Simulation summary

Task: estimate the r2SCAN+rVV10 result for SOCl2 adsorbed on Si(111), with one H on each top Si atom (coverage 0.87 per nm², intact) (remark: at best metastable, as a reacted form is lower in r2SCAN+rVV10).
Answer: sum of the net atomic Bader charges over the adsorbate -0.04 e and adsorption-induced vacuum level shift 0.40 eV

Task: estimate the rev-vdW-DF2 result for CH$_{2}$NH$_{2}$* on Al-terminated D0₂₃ (tI16) ZrAl$_{3}$(110).
Answer: Bader net charge Q$_{ads}$ -0.80 e, ΔWF on adsorption, 1.47 nm² per adsorbate -0.51 eV and highest harmonic wavenumber of the adsorbate 3369 1/cm

Task: estimate the rev-vdW-DF2 result for atomic H adsorbed on Ru/Si-terminated CsCl-type RuSi(110) precovered with 10.3 O per nm² (0.97 nm² cell) (remark: the surface itself rearranges; the layer has a lower arrangement that the search missed; may include a further rebuilding of the surface).
Answer: Bader net charge Q$_{ads}$ -0.12 e, adsorption-induced work function change -0.06 eV and highest harmonic wavenumber of the adsorbate 1884 1/cm

Q: What does rev-vdW-DF2 give for CH2CH2I adsorbed on Rh(111) precovered with 3.0 CH2CHCH2 per nm² (1.01 nm² cell) (remark: the layer rearranges into a higher form than its reference, and a lower one may exist; an adsorbed state may be short-lived)?
A: The Bader net charge Q$_{ads}$ is -0.03 e, the adsorption-induced work function change is -0.19 eV and the highest harmonic wavenumber of the adsorbate is 3051 1/cm.

Q: What does rev-vdW-DF2 give for Ru(cod)(CO)3 adsorbed on Ru(0001) precovered with 7.5 CO per nm² (1.59 nm² cell, cod: 1,5-cyclooctadiene) (remark: a ligand is bound by another atom than usual)?
A: The Bader net charge Q$_{ads}$ is -0.59 e, the adsorption-induced work function change is -0.87 eV and the highest harmonic wavenumber of the adsorbate is 3065 1/cm.

Q: What does rev-vdW-DF2 give for Al(CH3)3 adsorbed on Al-terminated RuAl(100) precovered with 2.5 Me-amd per nm² (1.61 nm² cell, Me-amd: N,N'-dimethylacetamidinate)?
A: The Bader net charge Q$_{ads}$ is -0.35 e, the adsorption-induced work function change is 0.18 eV and the highest harmonic wavenumber of the adsorbate is 3039 1/cm.

Task: estimate the rev-vdW-DF2 result for AlCl3 adsorbed on Al/Ni-terminated NiAl(110) precovered with 1.2 iPr-amd per nm² (1.64 nm² cell, iPr-amd: N,N'-diisopropylacetamidinate).
Answer: Bader net charge Q$_{ads}$ -0.35 e, adsorption-induced work function change 0.50 eV and highest harmonic wavenumber of the adsorbate 452 1/cm

Q: What does rev-vdW-DF2 give for N(CH3)2 adsorbed on Al/Rh-terminated RhAl(110) precovered with 5.9 P per nm² (1.01 nm² cell) (remark: the surface itself rearranges)?
A: The Bader net charge Q$_{ads}$ is -0.65 e, the adsorption-induced work function change is -0.61 eV and the highest harmonic wavenumber of the adsorbate is 3012 1/cm.

Q: What does rev-vdW-DF2 give for adsorbed COOH on Mo(321) with preadsorbed C$_{6}$H$_{6}$ at 1.2 per nm² (A = 1.67 nm²)?
A: The Bader net charge Q$_{ads}$ is -0.92 e, the adsorption-induced work function change is 0.12 eV and the highest harmonic wavenumber of the adsorbate is 3495 1/cm.

Q: What does rev-vdW-DF2 give for SiHCl$_{3}$* on Si-terminated IrSi(011) (b < a < c) at a preadsorbed F coverage of 5.1 nm⁻² (A = 1.57 nm²)?
A: The Bader net charge Q$_{ads}$ is 0.11 e, the adsorption-induced work function change is -0.25 eV and the highest harmonic wavenumber of the adsorbate is 1749 1/cm.

Q: What does rev-vdW-DF2 give for WF(ads) on Si-terminated t-WSi$_{2}$(112) (F precoverage = 9.6 nm⁻²) (A = 1.24 nm²) (remark: the surface itself rearranges; may include a further rebuilding of the surface)?
A: The Bader net charge Q$_{ads}$ is 0.14 e, the adsorption-induced work function change is 0.02 eV and the highest harmonic wavenumber of the adsorbate is 660 1/cm.

Task: estimate the r2SCAN+rVV10 result for InMe3 adsorbed on bare α-Al2O3(1-102) (coverage 0.82 per nm², intact).
Answer: sum of the net atomic Bader charges over the adsorbate -0.06 e and adsorption-induced vacuum level shift -0.41 eV

Q: What does r2SCAN+rVV10 give for Hf(NMe2)4 adsorbed on β-Si3N4(10-10) with 4.5 NH2 and 4.5 NH per nm² (molecularly adsorbed at 0.76 per nm²)?
A: The sum of the net atomic Bader charges over the adsorbate is -0.10 e and the adsorption-induced vacuum level shift is 1.01 eV.

Task: estimate the rev-vdW-DF2 result for Cl adatom on Si-terminated NiSi$_{2}$(111) at an Si precoverage of 15.6 nm⁻² (A = 1.15 nm²).
Answer: Bader net charge Q$_{ads}$ -0.73 e, adsorption-induced work function change 0.13 eV and highest harmonic wavenumber of the adsorbate 303 1/cm

Task: estimate the rev-vdW-DF2 result for CH3O adsorbed on Ir(111) precovered with 3.9 CO per nm² (1.03 nm² cell).
Answer: Bader net charge Q$_{ads}$ -0.37 e, adsorption-induced work function change -0.37 eV and highest harmonic wavenumber of the adsorbate 3011 1/cm

Q: What does rev-vdW-DF2 give for Mo(PF$_{3}$)$_{6}$(ads) on Si-terminated t-MoSi$_{2}$(112) (H precoverage = 2.4 nm⁻²) (A = 1.65 nm²)?
A: The Bader net charge Q$_{ads}$ is -0.10 e, the adsorption-induced work function change is 0.07 eV and the highest harmonic wavenumber of the adsorbate is 909 1/cm.